Crystal & System & Theory & Remark & ¹⁷O quadrupole coupling C_Q (eQV_zz/h) [MHz] & Asymmetry parameter η of the electric field gradient tensor \\
\hline
amorphous InGaZnO4 of low density (5.53 g/cm³) & O atom (neighbours Zn at 1.95 Å (which has 4 O), Zn at 1.95 Å (4 O), Zn at 2.02 Å (4 O), Zn at 2.04 Å (4 O); 3.45 Å from the defect) at an O vacancy (charge 0; the missing O was bonded to 1 In, 1 Ga and 1 Zn; nearest metals Zn at 1.4 Å, Ga at 1.7 Å, In at 1.9 Å, Zn at 2.8 Å and Zn at 3.4 Å) & LAK on r2SCAN geometries & such values missed their lab check; a learned potential made the glass & 3.00 & 0.51 \\